Simulation summary

When the initial uptake of MoCl5 after the inhibitor 1-hexene (100 Pa; a layer with a one-molecule gap in each cell wherever it stays) on uncovered W(110) vs. NH2/NH-terminated amorphous Si3N4 (4.3 and 4.3 per nm² respectively) (precursor gas at 10 Pa) is calculated with transition-state theory on r²SCAN+rVV10 (no better than guessing on published processes) (remark: this method missed its lab check on sticking probabilities; first steps on ideal surfaces, not a film's selectivity; one patch of a glass that a learned potential made; the limits are for a further step that takes 1 s or no time; the slab has a lower form; this approach missed its lab check on selectivity; uptake on Si3N4 may be too high; uptake on W(110) is rough), the lower limit of log10 of the uptake rate on W(110) over that on Si3N4 (550 °C) is -1.1 and the upper limit of log10 of the uptake rate on W(110) over that on Si3N4 (550 °C) is 0.5.